DFT results

[HSE06] zincblende ZnSe, (110) face, thickness t = 11.8 Å: calculated minimum direct band gap = 3.015 eV; vs observed: bulk ZnSe (F-43m): band gap 2.6 eV (0 K)
[SevenNet-0 (machine-learned potential)] La2BC3 (Amm2): formation energy = -0.16 eV atom⁻¹
[r²SCAN] CdHgZnTe3 (Imm2): a = 4.519 angstrom, b = 4.528 angstrom, cell parameter along the c axis = 19.35 angstrom, mass density = 6.384 g cm⁻³, mean distance to the closest neighbouring atom = 2.752 angstrom, shortest nearest-neighbor distance = 2.678 angstrom
[PET-OMat-S (machine-learned potential)] ZrTiLi2 (Imma): transverse wave speed cT in a polycrystalline solid = 2.269 km/s, elastic Debye temperature θD = 275.6 K
[PBEsol] Li7VAs4 (C2/c), Si substituting for As (site 2 of 2), 1 in 8 (remark: doubtful): total spin magnetic moment of the cell = 0.413 μB, highest spin magnetic moment among all atomic sites = 0.056 μB
[PBE] Ga3AlO6 (Cm), neutral Al-on-Ga antisite (site 1 of 3), 30-atom cell: average outward movement of the atoms coordinating the defect site = -0.064 angstrom, max. displacement of host atoms = 0.087 angstrom
[PBEsol] InGaSb2 (Cm), (010) face, thickness t = 11.4 Å: work function φ = 4.33 eV
[r²SCAN] RuAs4 (P21/c): shortest nearest-neighbor distance = 2.409 angstrom